Simulation summary

With hybrid DFT (HSE06), we obtain for SnCo2Ti2Te in P-4m2 (temperature: 300) a lattice thermal conductivity along c at 300 K by the Boltzmann equation in HSE06 of 19.54 W/(m K).
With hybrid DFT (HSE06), we obtain for Si2ON2 in Cmc21 (temperature: 300) a lattice thermal conductivity along c at 300 K by the Boltzmann equation in HSE06 of 98.92 W/(m K).
With hybrid DFT (HSE06), we obtain for ZnAlGeN3 in C2221 (temperature: 300) a lattice thermal conductivity along c at 300 K by the Boltzmann equation in HSE06 of 66.62 W/(m K).
With hybrid DFT (HSE06), we obtain for WBe3N4 in P-43m (temperature: 300, grain: 20) a lattice thermal conductivity along c at 300 K by the Boltzmann equation in HSE06 of 57.46 W/(m K).